{"formula": "α-Al₂O₃", "sg": "R-3c", "case": "Ag at the Al position (Ag_Al), orientational average, Ag in an off-center position, net defect charge -2, free-carrier scattering omitted", "xc": "HSE06 (partly with r2SCAN force constants) + T-matrix and Boltzmann transport", "remark": "the same calculation in r2SCAN missed its lab check on dopants that give free carriers; the defect's scattering is probably a little low; may not be converged in the phonon mesh", "kL (300 K, defect conc. 1e17 cm⁻³) [W m-1 K-1]": 37.3, "κph (T = 300 K, n_def = 1 × 10¹⁸ cm⁻³) [W m-1 K-1]": 37.0, "lattice thermal conductivity (LTC) with 1 × 10^19 defects/cm^3 at room temperature [W m-1 K-1]": 34.6, "kph (300 K, defect conc. 1e20 cm⁻³) [W m-1 K-1]": 24.8, "κph (T = 300 K, n_def = 1 × 10²¹ cm⁻³) [W m-1 K-1]": 10.5}
{"formula": "gaseous Mo(OH)2⁻", "case": "quartet, anion of: dihydroxomolybdenum", "xc": "ωB97X-D3(BJ)", "Hirshfeld charge of the molybdenum atom [e]": -0.24, "Hirshfeld charge on each OH ligand [e]": -0.38, "Hirshfeld atomic spin population of molybdenum": 2.89, "integrated spin density per hydroxyl ligand (Hirshfeld partitioning)": 0.05}
{"formula": "HfO₂ in the polar orthorhombic Pca2_1 structure with Y replacing 3.12% and Sc replacing 3.12% of the cations, charge-balanced by vacancies on 1.56% of the O sites", "case": "zero stress, one Hf₃₀YScO₆₃ special quasirandom structure (SQS)", "xc": "r2SCAN+rVV10", "mean static dielectric constant at fixed strain": 20.8, "low-frequency dielectric constant along [100], the long axis, at constant strain": 18.5, "constant-strain static dielectric constant, b-axis component": 22.2, "ε33^S (static, polar axis c)": 21.6}
{"formula": "antipolar Pbca HfO₂ co-doped with 12.5% Gd and 6.25% Ce on the cation sublattice and charge-compensated by 3.12% vacancies on the O sublattice", "case": "zero stress, one Hf₂₆Gd₄Ce₂O₆₂ special quasirandom structure (SQS)", "xc": "r2SCAN+rVV10", "remark": "not checked against measurements", "shortest pseudocubic lattice parameter [Å]": 5.105, "median of the three pseudocubic lattice parameters [Å]": 5.128, "largest of the three pseudocubic cell lengths [Å]": 5.231}